Calculated properties

crystal; space group; case; functional; VBM depth below vacuum [eV]
monoclinic ordered Ge₀.₅Si₀.₅O₂; Pc; (010)-oriented surface, 21.2 Å thick film; LAK; 8.35
tetragonal Na₄UO₅; I4/m; (001)-oriented surface, 6.9 Å thick film; r²SCAN+D3(BJ); 4.08
HfTiS2Se2; Pm; sheet, 1 layer; r²SCAN+D3(BJ); 5.87
rock salt PbPo; -; (110)-oriented surface, 11.6 Å thick film; r²SCAN+rVV10; 4.59